Computed values

Within r2SCAN, the S_F defect (site 3 of 3) in BaSn₂F₅I (Pmma, No. 51) (substitution level 1/20) is found to have a largest spin moment on one atom of 0.174 μB.

CuSiO₃ (Pmma, No. 51) was studied in LDA+U (remark: not the ground state), where its largest spin moment on one atom equals 0.702 μB.

The (112̄0) facet of BaMnWO₆ (P312, No. 149) (5.1 Å thick layer) was studied in HSE06, where its largest spin moment on one atom equals 2.542 μB.

Within r2SCAN, CrGa2AlO6 (R3) is found to have a largest spin moment on one atom of 2.564 μB.